First-principles data

Al2Cu4Y (I4/mmm), (001) biaxial strain, ε = -2.4% / DFT-r2SCAN / DOS within ~0.2 eV of E_F 0.357 states/eV per atom / total energy per atom referenced to zero strain 16.87 meV atom⁻¹ / mean in-plane stress σ_∥ (positive = tensile) -7.829 GPa
FeCoPt2Ni2 (P-6m2) / DFT-r2SCAN / DOS within ~0.2 eV of E_F 0.657 states/eV per atom / spin polarization around the Fermi energy -56.70 % / largest atomic spin magnetic moment 3.235 Bohr magnetons
Nb3Ti3Ge4 (Amm2) / DFT-PBEsol / DOS within ~0.2 eV of E_F 0.407 states/eV per atom
Zn7Hf (Fm-3m) / DFT-r2SCAN / DOS within ~0.2 eV of E_F 0.541 states/eV per atom / G_Hill 29.01 GPa / Young's modulus E in the Hill approximation 78.82 GPa / single-crystal elastic constant C11 111.0 GPa / single-crystal elastic constant C12 83.60 GPa / single-crystal elastic constant C44 47.72 GPa
Ag4Sb (C2/m) / DFT-PBEsol / DOS within ~0.2 eV of E_F 0.283 states/eV per atom / G_Hill 24.74 GPa / Young's modulus E in the Hill approximation 68.65 GPa / ν_H 0.387 / polycrystalline longitudinal sound velocity 3.653 km/s / transverse sound velocity v_t of the polycrystalline aggregate 1.566 km/s
TiCu7 (P-6m2) / BLYP / DOS within ~0.2 eV of E_F 0.532 states/eV per atom
ScSrBa2O6 (Fm-3m), under 4 GPa pressure / DFT-PBEsol / DOS within ~0.2 eV of E_F 1.417 states/eV per atom
AuFeSb4 (P2/m) / AM05+SOC / DOS within ~0.2 eV of E_F 0.467 states/eV per atom
Pb2NiBa (Cmcm), ε_[100] = +1%, uniaxial / DFT-r2SCAN / DOS within ~0.2 eV of E_F 0.648 states/eV per atom / total energy per atom referenced to zero strain 0.476 meV atom⁻¹ / axial stress under uniaxial loading (tensile positive) 0.526 GPa
AlGa2N2P (P3m1), under 15 GPa pressure / PBEsol+D3(BJ) / DOS within ~0.2 eV of E_F 0.101 states/eV per atom
Ti3MgC (Pm-3m), constrained to the MgZr3C lattice / DFT-r2SCAN / DOS within ~0.2 eV of E_F 0.764 states/eV per atom
Ag5MgSr (I-4m2), under biaxial strain of +1% in the (001) plane, other dimensions fixed / r²SCAN+SOC / DOS within ~0.2 eV of E_F 0.366 states/eV per atom
Co2PtFeMn2 (P4mm) / WC / DOS within ~0.2 eV of E_F 0.887 states/eV per atom / spin polarization around the Fermi energy 10.44 % / largest atomic spin magnetic moment 3.207 Bohr magnetons
VCsI6 (F-43m) / WC / DOS within ~0.2 eV of E_F 1.263 states/eV per atom / spin polarization around the Fermi energy 59.77 % / largest atomic spin magnetic moment 1.015 Bohr magnetons
MgLa2N (P63/mmc), on the lattice of MgSc2N / MVS (remark: doubtful) / DOS within ~0.2 eV of E_F 1.006 states/eV per atom
PdTe2 (P-3m1) / DFT-r2SCAN / DOS within ~0.2 eV of E_F 0.466 states/eV per atom / ⟨v_F⟩ 6.253 10⁵ m/s